Simulation summary

amorphous HfO₂ with 6.7 OH/nm², reaction HfCl4 → HfCl3* + Cl* at a full inhibitor layer of methanethiol (bound by MeSH + OH* → CH3S* + H2O; 3.3 per nm²), surface cell area 1.19 nm² by rev-vdW-DF2//r²SCAN+rVV10 (remark: not checked against measurements; from a constrained structure, not a true saddle; one patch of a glass that a learned potential made; the constraint may raise the top) -> TS energy relative to separated reactants -0.35 eV, reaction barrier from the adsorbed state 0.92 eV, shift of the transition-state energy by the inhibitor, inhibited less uninhibited surface, each at its best site 1.41 eV
bare Ru(0001), reaction Ru(tmm)(CO)3 → Ru(tmm)(CO)2* + CO* (Ru(tmm)(CO)3 = tricarbonyl(trimethylenemethane)ruthenium) at a full inhibitor layer of 1,3-diisopropylimidazol-2-ylidene (bound by IiPr → C9H15N2* + ½ H2; 1.9 per nm²), 1.57 nm² cell by rev-vdW-DF2//r²SCAN+rVV10 (remark: not checked against measurements; a higher saddle may lie on the way; a spectator ligand has slipped on or left its metal; from a constrained structure, not a true saddle; the inhibitors move aside, over an unknown barrier) -> TS energy relative to separated reactants 1.48 eV, reaction barrier from the adsorbed state 1.86 eV, shift of the transition-state energy by the inhibitor, inhibited less uninhibited surface, each at its best site 4.82 eV